crystal	symmetry	system	method	remark	result
SrCuHf₇O₁₆	P1	-	PBE0	the magnetic order is undecided	maximum on-site magnetic moment 0.72 Bohr magnetons; magnetisation μ_0M 0.04 T; ferromagnetic stabilization energy relative to the lowest competing magnetic order 0.0 meV per magnetic atom
CsAuSnSe₃	C2/m	-	r²SCAN+rVV10	-	mass density 5.70 g/cm^3; E_hull (compound itself excluded from the hull) 17 meV/atom; E_coh 3.36 eV/atom
LiSrYS3	Pnma	-	G0W0 from r²SCAN (with r²SCAN's spin-orbit coupling added)	-	computed spin-orbit-corrected G0W0 minimum direct gap 3.64 eV; computed minimum direct gap minus fundamental gap from G0W0 with spin-orbit coupling 0.00 eV
Ni2HfSi	Pnma	(101) surface, slab: large	DFT (r2SCAN)	-	E_ads(H) from r2SCAN -0.71 eV; E_ads(S) from r2SCAN -2.792 eV; r2SCAN adsorption energy of H relative to that of S 2.08 eV
LiZr₃Te₆	P3̄m1	-	optB86b-vdW	-	formation energy -0.94 eV/atom
NbNi2Ir	Cmcm	neutral Nb vacancy	DFT (r2SCAN)	-	vacancy-induced change in total magnetic moment 1.38 Bohr magnetons
Hf₂Ni₂Pd(2 0 1)	P4/mbm	no spin	DFT (r2SCAN)	-	surface energy 1.95 J m⁻²
Ac₆IrO₁₂(0001)	R3̄	atoms: as cut	r²SCAN+rVV10	-	ionisation energy I at the semilocal level 5.69 eV; electron affinity E_ea calculated with a semilocal XC functional 4.64 eV
RaV₄O₁₀	P1̄	-	r²SCAN+U	-	mass density 4.74 g/cm^3; E_hull (compound itself excluded from the hull) 30 meV/atom
YBi₃O₆(112̄0)	R3̄	-	DFT (r2SCAN)	-	ionization potential (IP) 4.98 eV
SrAuGa	Imm2	(121) surface	r²SCAN+rVV10	-	surface energy 0.94 J m⁻²
YAuO₂	R3̄m	-	hybrid DFT (HSE06)	-	computed band gap E_g 3.61 eV